| Crystal | Symmetry | System | Functional | Remark | Result |
|---|---|---|---|---|---|
| Al$_3$Os$_2$ | No. 139 | suspended (110)-oriented film, 0.44 nm in thickness,, 2 atomic layers, 300 K, current along [1-1-1] | RPBE on rescaled r2SCAN geometries | not checked against measurements | Sharvin conductance per width G$_{Sh}$/W at a Fermi-level offset of -0.2 eV 2.96 G₀/nm; Sharvin conductance per width G$_{Sh}$/W at a Fermi-level offset of -0.1 eV 2.91 G₀/nm; Sharvin conductance per width G$_{Sh}$/W at a Fermi-level offset of +0.1 eV 1.85 G₀/nm; Sharvin conductance per width G$_{Sh}$/W at a Fermi-level offset of +0.2 eV 1.65 G₀/nm |
| AlMo$_3$ | No. 223 | suspended (100)-oriented film, 1.18 nm in thickness,, 9 atomic layers, both faces Al/Mo-terminated, 300 K, current along the more conductive in-plane <100> axis | RPBE on rescaled r2SCAN geometries | not checked against measurements | ballistic conductance per unit width G/W 12.4 G₀/nm; area-normalized ballistic conductance 0.808 ×10¹⁵ S/m²; ballistic conductance per unit area relative to bulk 1.43; bulk-normalized conductivity (CRTA, same τ as bulk) 1.36 |
| CuAl2 | I4/mcm | free-standing 0.75 nm thick (101) film, 12 atomic layers, both faces Al-terminated and cut 0.34 Å above the next Cu layer, with 4.3 O atoms/nm² adsorbed in an ordered layer on the top face, 300 K, current along [010] | RPBE on rescaled r2SCAN geometries | not checked against measurements | ballistic conductance per unit width G/W 4.42 G₀/nm; area-normalized ballistic conductance 0.448 ×10¹⁵ S/m²; ballistic conductance per unit area relative to bulk 0.475; bulk-normalized conductivity (CRTA, same τ as bulk) 0.273; ballistic conductance relative to the clean film along the same crystal direction 0.675 |
| NbSi$_2$ | No. 180 | suspended (10-11)-oriented film, 0.78 nm in thickness,, 20 atomic layers, both faces Si-terminated and cut 0.67 Å above the next Si layer, 300 K, current along [1-210] | PBEsol on rescaled r2SCAN geometries | not checked against measurements; partly reconstructed from the ideal cut | Sharvin conductance per width G$_{Sh}$/W at a Fermi-level offset of -0.2 eV 2.13 G₀/nm; Sharvin conductance per width G$_{Sh}$/W at a Fermi-level offset of -0.1 eV 1.65 G₀/nm; Sharvin conductance per width G$_{Sh}$/W at a Fermi-level offset of +0.1 eV 1.65 G₀/nm; Sharvin conductance per width G$_{Sh}$/W at a Fermi-level offset of +0.2 eV 1.26 G₀/nm |
| Pt2Al3 | P-3m1 | free-standing 0.42 nm thick (01-12) film, 6 atomic layers, 300 K, current along [01-1-1] | PBEsol + non-self-consistent spin-orbit coupling on rescaled r2SCAN geometries | not checked against measurements | ballistic conductance per unit width G/W 2.27 G₀/nm; area-normalized ballistic conductance 0.417 ×10¹⁵ S/m²; ballistic conductance per unit area relative to bulk 0.976; bulk-normalized conductivity (CRTA, same τ as bulk) 0.515 |
| HfSi2 | Cmcm | free-standing 3.89 nm thick (010) film, 26 atomic layers, both faces Si-terminated and cut 2.10 Å above the next Hf layer, 300 K, current along [001] | r2SCAN | not checked against measurements | Sharvin conductance per width G$_{Sh}$/W at a Fermi-level offset of -0.2 eV 20.1 G₀/nm; Sharvin conductance per width G$_{Sh}$/W at a Fermi-level offset of -0.1 eV 19.4 G₀/nm; Sharvin conductance per width G$_{Sh}$/W at a Fermi-level offset of +0.1 eV 21.1 G₀/nm; Sharvin conductance per width G$_{Sh}$/W at a Fermi-level offset of +0.2 eV 23.2 G₀/nm |
| ZrN | No. 225 | suspended (100)-oriented film, 2.29 nm in thickness,, 10 atomic layers, 300 K, current along [011] | RPBE on rescaled r2SCAN geometries | not checked against measurements | ballistic conductance per unit width G/W 30.8 G₀/nm; area-normalized ballistic conductance 1.03 ×10¹⁵ S/m²; ballistic conductance per unit area relative to bulk 0.929; bulk-normalized conductivity (CRTA, same τ as bulk) 0.839 |
| TiSi$_2$ | No. 63 | suspended (010)-oriented film, 4.96 nm in thickness,, 36 atomic layers, both faces Si-terminated and cut 1.99 Å above the next Ti layer, 300 K, current along [001] | RPBE on rescaled r2SCAN geometries | not checked against measurements | ballistic conductance per unit width G/W 25.3 G₀/nm; area-normalized ballistic conductance 0.392 ×10¹⁵ S/m²; ballistic conductance per unit area relative to bulk 1.07; bulk-normalized conductivity (CRTA, same τ as bulk) 0.975 |